Calculated properties

Crystal & System & Functional & Remark & Result \\
\hline
bilayer of GaSe-type In2SSe (S-In-In-Se from the bottom) in AbbA BaaB stacking & site order: bottom to top, uppercase = anion & rev-vdW-DF2 & not checked against measurements; sensitive to the choice of valence shells & vertical separation between the closest atomic planes of neighboring layers 3.033 angstrom \\
ZrS$_2$-supported SnSSe layer (S-Sn-Se bottom to top) in AbC AbC registry & registry given bottom first, anions in caps, strained to a shared lattice constant a & r²SCAN+rVV10 & not checked against measurements & vertical separation between the closest atomic planes of neighboring layers 3.004 angstrom; change in electrostatic potential from the bottom vacuum to the top vacuum 270.4 mV; rigid-layer shear mode frequency 18.7 cm-1; interlayer breathing frequency ω$_{LB}$ in the rigid-layer model 34.0 cm-1; interlayer charge transfer (electrons moved from the lower to the upper layer) 1.26 ×10¹² cm⁻² \\
parallel bilayer of Bi2Te3 in AbCaB CaBcA stacking & site order: bottom to top, uppercase = anion & optB86b-vdW & not checked against measurements; sensitive to the choice of valence shells & vertical separation between the closest atomic planes of neighboring layers 2.753 angstrom \\
a bilayer of HfSSe (Se-Hf-S from the bottom) on HfSSe (S-Hf-Se from the bottom) in AbC AcB stacking & sites lettered from the bottom, anions in capitals & optB86b-vdW & not checked against measurements; sensitive to the choice of valence shells & vertical separation between the closest atomic planes of neighboring layers 3.123 angstrom \\
bilayer of GaSe-type GaInS2 (S-In-Ga-S from the bottom) on GaSe-type GaInS2 (S-Ga-In-S from the bottom) in AbbA BccB stacking & site order: bottom to top, uppercase = anion & rev-vdW-DF2 & not checked against measurements & vertical separation between the closest atomic planes of neighboring layers 3.001 angstrom; change in electrostatic potential from the bottom vacuum to the top vacuum -3.8 mV; rigid-layer shear mode frequency 14.8 cm-1; interlayer breathing frequency ω$_{LB}$ in the rigid-layer model 28.0 cm-1; mean on-site electrostatic potential of the top layer with respect to that of the bottom layer -3.8 mV \\
bilayer of H-MoSTe (S-Mo-Te from the bottom) in AbA BaB stacking & site order: bottom to top, uppercase = anion & r²SCAN+rVV10 & rough, as the gap is nearly or fully closed & vertical separation between the closest atomic planes of neighboring layers 3.313 angstrom; rigid-layer shear mode frequency 17.2 cm-1; interlayer breathing frequency ω$_{LB}$ in the rigid-layer model 30.4 cm-1 \\
stack of two identically oriented MgI$_2$ monolayers arranged as AbC AbC & site order: bottom to top, uppercase = anion & LDA & not checked against measurements & vertical separation between the closest atomic planes of neighboring layers 3.376 angstrom; rigid-layer shear mode frequency 13.7 cm-1; interlayer breathing frequency ω$_{LB}$ in the rigid-layer model 26.4 cm-1 \\
bilayer of α-In2Se3-type In2Te3 (fourfold side down) in AbBcA BcCaB stacking & site order: bottom to top, uppercase = anion & LDA & not checked against measurements; rough, as the gap is nearly or fully closed; a layer's own planes slip at some shifts, so it may keep its form only by symmetry & vertical separation between the closest atomic planes of neighboring layers 2.854 angstrom; change in electrostatic potential from the bottom vacuum to the top vacuum -1497.9 mV; rigid-layer shear mode frequency 15.7 cm-1; interlayer breathing frequency ω$_{LB}$ in the rigid-layer model 20.0 cm-1 \\
antiparallel bilayer of H-WTe2 on ZrS2 in AbC AcA stacking & registry given bottom first, anions in caps, strained to a shared lattice constant a & rev-vdW-DF2 & not checked against measurements; rough, as the gap is nearly or fully closed; sensitive to the choice of valence shells & vertical separation between the closest atomic planes of neighboring layers 3.113 angstrom \\
a parallel bilayer of GaSe in AbbA BccB stacking & at +2% biaxial strain, sites lettered from the bottom, anions in capitals & LDA & not checked against measurements & vertical separation between the closest atomic planes of neighboring layers 3.037 angstrom; change in electrostatic potential from the bottom vacuum to the top vacuum -27.8 mV; rigid-layer shear mode frequency 15.2 cm-1; interlayer breathing frequency ω$_{LB}$ in the rigid-layer model 26.2 cm-1; mean on-site electrostatic potential of the top layer with respect to that of the bottom layer -30.8 mV \\
bilayer of MoSiGeN4 (N-Ge-N-Mo-N-Si-N from the bottom) on MoSiGeN4 (N-Si-N-Mo-N-Ge-N from the bottom) in AbBcBbA BcCaCcB stacking & site order: bottom to top, uppercase = anion & rev-vdW-DF2 & not checked against measurements & vertical separation between the closest atomic planes of neighboring layers 2.890 angstrom; change in electrostatic potential from the bottom vacuum to the top vacuum 80.4 mV; rigid-layer shear mode frequency 16.3 cm-1; interlayer breathing frequency ω$_{LB}$ in the rigid-layer model 29.1 cm-1; mean on-site electrostatic potential of the top layer with respect to that of the bottom layer 79.6 mV \\
bilayer of SnSSe (S-Sn-Se from the bottom) on SnSSe (Se-Sn-S from the bottom) in AcB CaB stacking & site order: bottom to top, uppercase = anion & optB86b-vdW & not checked against measurements; sensitive to the choice of valence shells & vertical separation between the closest atomic planes of neighboring layers 2.869 angstrom \\
antiparallel MgCl$_2$/GaS heterobilayer with AbbA BaC stacking (MgCl$_2$ on top) & registry given bottom first, anions in caps, strained to a shared lattice constant a & rev-vdW-DF2 & not checked against measurements & vertical separation between the closest atomic planes of neighboring layers 3.154 angstrom; change in electrostatic potential from the bottom vacuum to the top vacuum 93.9 mV; rigid-layer shear mode frequency 17.5 cm-1; interlayer breathing frequency ω$_{LB}$ in the rigid-layer model 37.6 cm-1 \\
a bilayer of MoSSe (S-Mo-Se from the bottom) on MoSSe (Se-Mo-S from the bottom) in AbA BcB stacking & under a vertical pressure of 4 GPa, sites lettered from the bottom, anions in capitals & LDA & not checked against measurements & vertical separation between the closest atomic planes of neighboring layers 2.564 angstrom; change in electrostatic potential from the bottom vacuum to the top vacuum -153.6 mV; rigid-layer shear mode frequency 33.6 cm-1; interlayer breathing frequency ω$_{LB}$ in the rigid-layer model 55.8 cm-1; energy separation of the two uppermost valence bands at the K point 165 meV; mean on-site electrostatic potential of the top layer with respect to that of the bottom layer -149.4 mV \\
α-In$_2$Se$_3$-like In$_2$S$_3$ homobilayer in AbBcA BaCcB registry (bottom layer tetrahedral side down, top layer tetrahedral side up) & -4% in-plane biaxial strain, sites labeled bottom to top, uppercase for anions and lowercase for cations & LDA & not checked against measurements; a layer's own planes slip at some shifts, so it may keep its form only by symmetry & vertical separation between the closest atomic planes of neighboring layers 2.847 angstrom; change in electrostatic potential from the bottom vacuum to the top vacuum 17.2 mV; rigid-layer shear mode frequency 14.3 cm-1; interlayer breathing frequency ω$_{LB}$ in the rigid-layer model 25.5 cm-1; mean on-site electrostatic potential of the top layer with respect to that of the bottom layer 17.4 mV \\
bilayer with HfSe$_2$ below and HfSSe above, AbC AcB stacking, HfSSe layered Se-Hf-S from the bottom & registry given bottom first, anions in caps, strained to a shared lattice constant a & optB86b-vdW & not checked against measurements; sensitive to the choice of valence shells & vertical separation between the closest atomic planes of neighboring layers 3.113 angstrom \\
WSSe/WSSe bilayer (AbA BcB, bottom layer Se-W-S, top layer S-W-Se, both read upward) & +4% in-plane biaxial strain, sites labeled bottom to top, uppercase for anions and lowercase for cations & rev-vdW-DF2 & not checked against measurements; sensitive to the choice of valence shells & vertical separation between the closest atomic planes of neighboring layers 2.957 angstrom \\
BP on WSSe in AbA Ba stacking, WSSe ordered Se-W-S from the bottom & registry given bottom first, anions in caps, strained to a shared lattice constant a & rev-vdW-DF2 & not checked against measurements; sensitive to the choice of valence shells & vertical separation between the closest atomic planes of neighboring layers 3.447 angstrom \\
a parallel bilayer of GaS in AbbA BccB stacking & at -2% biaxial strain, sites lettered from the bottom, anions in capitals & rev-vdW-DF2 & not checked against measurements & vertical separation between the closest atomic planes of neighboring layers 3.149 angstrom; change in electrostatic potential from the bottom vacuum to the top vacuum -18.7 mV; rigid-layer shear mode frequency 15.5 cm-1; interlayer breathing frequency ω$_{LB}$ in the rigid-layer model 29.9 cm-1; mean on-site electrostatic potential of the top layer with respect to that of the bottom layer -18.2 mV \\
bilayer of GaSe-type GaInSe2 (Se-In-Ga-Se from the bottom) on ZrSe2 in AbC AbbA stacking & registry given bottom first, anions in caps, strained to a shared lattice constant a & r²SCAN+rVV10 & not checked against measurements & vertical separation between the closest atomic planes of neighboring layers 3.123 angstrom; change in electrostatic potential from the bottom vacuum to the top vacuum 332.1 mV; rigid-layer shear mode frequency 14.3 cm-1; interlayer breathing frequency ω$_{LB}$ in the rigid-layer model 27.1 cm-1; interlayer charge transfer (electrons moved from the lower to the upper layer) -0.72 ×10¹² cm⁻² \\